Computed values

PBEsol (partly with r2SCAN force constants) + T-matrix and Boltzmann transport run on rhombohedral ZnInGaO₄ [R3m, #160], Na substitutional on Zn (NaZn), ordered model, q = -1, n_def = 1×10²⁰ cm⁻³, without phonon-carrier scattering (remark: the same calculation in r2SCAN missed its lab check on dopants that give free carriers; the change in the bonds probably reaches beyond the atoms calculated; the real, disordered material conducts heat much less well) finished: average defect scattering rate of 1.5 THz phonons from mass contrast alone = 0.22 ns⁻¹
HSE06 ΔSCF on r2SCAN geometries run on a-InGaZnO (In:Ga:Zn = 1:1:2), metal with a share of the trapped electrons at an O vacancy holding one H (charge -1; with two electrons trapped on metals) (remark: not checked against measurements; a learned potential made the glass; without the cell's charged background, about 0.2 eV higher per unit of positive charge; some sites may ionize in a larger cell; some sites include a lasting rearrangement of the glass; most sites are probably less stable than at charge +1) finished: ΔEB(In 3d) relative to the In average in the defect-free film (mean of the 7 sites coordinated to 3 O) = -0.24 eV, ΔEB(In 3d) relative to the In average in the defect-free film (mean of the 12 sites coordinated to 4 O) = -0.53 eV
HSE06 run on rutile SnO₂ [P4₂/mnm, #136], Y substitutional on Sn (YSn), charge 0, spin 1/2, about Cs symmetry, nucleus: O with 2 Sn at 2.14 to 2.15 Å and 1 Y at 2.38 Å, with the most spin finished: p-projected spin magnetization within the atom's PAW sphere = 0.696 electrons
ωB97M-V/SMD//B3LYP-D4 run on Ge-Ge bond-breaking step in germanium etching by aqueous F⁻ (cluster model Ge(GeH₃)(OH)₂-GeH₃), 1 extra explicit H2O, 1 M etchant, associative mechanism (remark: this method missed its lab check; with so few waters the separated reactants lie too high, so the etchant seems too reactive) finished: ΔG of the product complex vs. separated reactants (25 °C) = -11.3 kJ/mol
r²SCAN run on cubic NiAl [Pm3̄m, #221], under [221] uniaxial tensile stress (remark: past the first instability in r2SCAN) finished: strain perpendicular to both the pulling direction and [11̄0] at 25% axial extension = -9.4 %
r2SCAN+rVV10 run on Cl-terminated Si₀.₅Ge₀.₅(100)-(2×1) with one Cl per dimer atom, etch step (*Ge)SiCl3 + H(g) → *Ge• + SiHCl3(g) (H• breaking the last Si-Ge back bond, from the Si side; once the site has reacted with 2 Cl2), at a site with one Si that starts bonded to Cl at 2.07, Cl at 2.07, Cl at 2.08, Cl at 2.69 and Ge at 2.55 Å, whose 2.55 Å bond breaks, 1.22 nm² cell (remark: not checked against measurements; includes the strain of a crowded layer; may include the relief of strain in an etched pit; one random arrangement of the alloy; other bonds change too) finished: energy of the separated products relative to the separated reactants = -3.61 eV
HSE06 run on zinc-blende GaAs [F-43m], Se on As's site next to interstitial H, charge +1, spin 1/2, about C3v symmetry, nucleus: As with 4 Ga at 2.42 to 2.45 Å, 4.61 Å from the atom with the most spin, mean of 3 alike (remark: this charge is never the stable one) finished: arsenic-75 quadrupolar coupling constant CQ = -11.2 MHz, EFG asymmetry (Vxx − Vyy)/Vzz = 0.82, Voronoi spin population of the atom = 0.035 electrons, l = 0 projected spin population in the atom's PAW sphere = 0.001 electrons, p-projected spin magnetization within the atom's PAW sphere = 0.016 electrons, atomic d spin population ρd (PAW sphere) = 0.001 electrons
r2SCAN ΔSCF run on GaN, Be–H complex (Be_Ga–Hᵢ), charge 0, atom: Be with 3 N at 1.70 Å, part of the defect (remark: such values missed their lab check, which had only other elements) finished: Be 1s BE shift referenced to the beryllium-on-gallium defect with charge -1 = 0.78 eV
PBEsol run on diffusion of the interstitial B in bulk Al3Sc (remark: the same calculation in r2SCAN missed its lab check) finished: diffusion barrier = 1.64 eV
transition-state theory on r2SCAN+rVV10 run on OH-terminated Si(111) (one OH per top-layer Si), etch step (*Si)3Si(OH) + HF(g) + H2O(g) → (*Si)3SiF + H2O(g) + H2O(g) (HF replacing OH, with H2O as the proton's relay), simulation box with 1.15 nm² in-plane area (remark: this method missed its lab check on barriers; a higher saddle may lie on the way; the products lie above the transition state) finished: common logarithm of the rate coefficient in s⁻¹ for crossing the barrier from the adsorbed state at 25 °C = -3.0, common logarithm of the rate coefficient in s⁻¹ for crossing the barrier from the adsorbed state at 250 °C = 3.7, common logarithm of the rate coefficient in s⁻¹ for crossing the barrier from the adsorbed state at 600 °C = 7.3
PBEsol on HSE06 geometries run on monoclinic HfO2 [P21/c], Al on Hf's site next to Zr on Hf's site, charge 0, spin 1/2, about C1 symmetry, nucleus: Hf with 7 O at 2.02 to 2.29 Å, 2.29 Å from the atom with the most spin (remark: a lower, rearranged state exists; the isotropic part lacks core polarization) finished: isotropic hyperfine coupling constant of ¹⁷⁷Hf = -12.4 MHz, ¹⁷⁷Hf anisotropic hyperfine parameter b (A∥ = a + 2b) = -0.52 MHz
r2SCAN+rVV10 on rev-vdW-DF2 geometries run on bare CoSi2(111), ending in a Si-Co-Si trilayer, ordered monolayer of the amine C4H11N (R-NH2 → RNH2*, R = butyl), 4.1 molecules per nm², 2 per cell (remark: not checked against measurements) finished: work function of the bare surface = 5.34 eV